DFT results

formula & space group & theory & remark & frequency of the lowest Γ-point optical mode (negative values denote imaginary frequencies) [1/cm] \\
\hline
orthorhombic Zn$_{5}$Pt$_{6}$Zr & Cmmm, no. 65 & PET-OMAD-S (machine-learned potential) & - & 70.46 \\
monoclinic Sn$_{5}$S$_{8}$Se$_{2}$ & C2/m, no. 12 & PET-MAD-S 1.6+D3(BJ) (machine-learned potential) & - & 39.06 \\
Ga2SSeTe & Cc & MACE-MPA-0+D3(BJ) (machine-learned potential) & - & 52.96 \\
KMnCl3 & P21/m & MACE-MPA-0 (machine-learned potential) & not the ground state & -25.13 \\
Rb2CdF4 & I4/mmm & PBEsol & - & 45.73 \\
monoclinic AgPd$_{8}$Fe$_{2}$ & C2/m, no. 12 & EAM (force field) & - & 87.81 \\
rhombohedral Al$_{4}$Rh$_{3}$ & R-3m, no. 166 & MACE-MPA-0 (machine-learned potential) & - & 121.5 \\
tetragonal AgBGeO$_{4}$ & I-4, no. 82 & MACE-MPA-0+D3(BJ) (machine-learned potential) & - & 85.02 \\
Sc4ZnC2Bi & P-6m2 & PBEsol & - & 50.27 \\
tetragonal La$_{2}$CaO$_{2}$ & I4/mmm, no. 139 & PBEsol & - & 65.19 \\
orthorhombic Mg$_{2}$Sr$_{3}$Ba$_{3}$ & Immm, no. 71 & PBEsol & - & 46.49 \\
Cd4ZnSTe4 & Imm2 & PET-MAD-S 1.6 (machine-learned potential) & - & 28.07 \\